{"formula": "Zr4Sb2AsP", "sg": "P-3m1", "case": "(11-20)-oriented surface, 9.6 Å film", "xc": "r2SCAN meta-GGA", "density of states within about 0.2 eV of the Fermi energy [states/eV per atom]": 0.446}
{"formula": "HfCuGe2", "sg": "P4/nmm", "case": "(101) surface, 6.9 Å film", "xc": "rev-vdW-DF2", "remark": "doubtful: it includes the strain energy of another functional's geometry", "surface energy per unit area [J/m^2]": 1.73}
{"formula": "LiSnAs", "sg": "R-3m", "case": "(10-11)-oriented surface, 7.2 Å film", "xc": "HSE06 hybrid DFT", "ionization potential [eV]": 3.92}
{"formula": "ZrAg4", "sg": "I4/m", "case": "(110) surface, 13.9 Å film", "xc": "DFT-LDA", "workfunction [eV]": 4.51}
{"formula": "ZrPt5Sb", "sg": "P4/mmm", "case": "Ta(Zr) defect, 1 in 4", "xc": "r2SCAN+SOC", "remark": "doubtful: it includes the strain energy of another functional's geometry", "substitution energy [eV]": 1.61}
{"formula": "Ga7BAs4Sb4", "sg": "P1", "case": "neutral V(Ga) defect (site 1 of 7), 32-atom cell, from the pure elements", "xc": "HSE06 hybrid DFT", "remark": "doubtful: it includes the strain energy of another functional's geometry", "defect formation enthalpy ΔHf [eV]": 2.36}
{"formula": "Sr2GeO4", "sg": "P21/c", "case": "H(O) defect (site 3 of 4), 1 in 16", "xc": "r2SCAN meta-GGA", "substitution energy [eV]": 5.08}
{"formula": "TiPt7", "sg": "C2/m", "case": "Mg(Ti) defect, 1 in 4", "xc": "r2SCAN meta-GGA", "density of states within about 0.4 eV of the Fermi energy [states/eV per atom]": 0.784}
{"formula": "InGaAl4Sb4As2", "sg": "Cm", "xc": "PET-OMAD-S (machine-learned potential)", "heat of formation [eV atom⁻¹]": -0.17}
{"formula": "MgIrGe", "sg": "P4/nmm", "case": "(100)-oriented surface, 10.2 Å film", "xc": "DFT (PBEsol)", "theoretical VBM–CBM gap [eV]": 0.00}
{"formula": "Mg4Pd5Au", "sg": "P4/mmm", "case": "(101)-oriented surface, 12.6 Å film", "xc": "r2SCAN meta-GGA", "density of states within about 0.2 eV of the Fermi energy [states/eV per atom]": 0.300}
{"formula": "BaSe3", "sg": "Cmcm", "case": "(001)-oriented surface, 8.8 Å film", "xc": "DFT-LDA", "ionization potential [eV]": 4.56}
{"formula": "Zr3PdAu2Zn3", "sg": "P-62m", "case": "neutral H interstitial, 27-atom cell, from the pure elements", "xc": "DFT-LDA", "remark": "doubtful: it includes the strain energy of another functional's geometry", "defect formation enthalpy ΔHf [eV]": -0.51}
{"formula": "Hf6O", "sg": "R-3", "case": "vanadium atom occupying a hafnium lattice site, 1 in 24", "xc": "HSE06 hybrid DFT", "density of states within about 0.4 eV of the Fermi energy [states/eV per atom]": 0.411}
{"formula": "Pd5Se", "sg": "C2/m", "case": "(100)-oriented surface, 15.4 Å film", "xc": "optB86b-vdW", "remark": "doubtful: it includes the strain energy of another functional's geometry", "surface energy per unit area [J/m^2]": 1.61}
{"formula": "hcp Ru", "sg": "P63/mmc", "case": "Ta substituting for Ru, 1 in 36", "xc": "BEEF-vdW", "remark": "doubtful: it includes the strain energy of another functional's geometry", "substitution energy [eV]": -0.68}
{"formula": "LaNi2SbN", "sg": "Cmcm", "case": "(100) surface, 5.6 Å film", "xc": "r2SCAN meta-GGA", "⟨dNN⟩ [Å]": 2.122, "film thickness (nucleus to nucleus) [Å]": 4.304, "minimum nearest-neighbour distance [Å]": 1.743}
{"formula": "LaInOSe2", "sg": "P4/nmm", "xc": "HSE06 hybrid DFT", "theoretical minimum direct band gap [eV]": 1.951}
{"formula": "EuPdGe3", "sg": "I4mm", "xc": "HISS", "maximum site-projected spin moment [μB]": 6.964}
{"formula": "CuGaSiSe4", "sg": "I-4", "case": "neutral Li(i) defect, 35-atom cell", "xc": "r2SCAN meta-GGA", "greatest distance moved by any host atom [Å]": 0.163}
{"formula": "In4S2Se3Te", "case": "sheet", "xc": "HISS+SOC", "theoretical largest spacing between adjacent energy levels near the Fermi level [eV]": 1.030, "theoretical electronic gap between occupied and empty levels [eV]": 1.030}
{"formula": "kesterite-type Cu2ZnGeS4", "case": "Ta(Cu) defect (site 1 of 2), 1 in 10", "xc": "r2SCAN meta-GGA", "unit-cell edge length a [Å]": 5.343, "unit-cell parameter c [Å]": 10.73, "mean distance between the dopant and its 4 nearest neighbours [Å]": 2.332, "volumetric strain based on volume per atom [%]": 3.378}
{"formula": "Ir2PdGa3", "sg": "P4/mmm", "xc": "r2SCAN meta-GGA", "density of states within about 0.2 eV of the Fermi energy [states/eV per atom]": 0.221}
{"formula": "AuCu2Sn3", "sg": "P-3m1", "case": "In(Sn) defect (site 2 of 3), 1 in 18", "xc": "r2SCAN meta-GGA", "substitution energy [eV]": -0.27}